When CsRb2AgF4 (space group Cmcm) is calculated with DFT-r2SCAN, the m*_h,a is 1.6 mₑ. We ran DFT-r2SCAN on Sr3CaCl4F4 (space group P4mm, no. 99) and found that its hole effective mass m_h* in the (001) plane is 3.3 mₑ.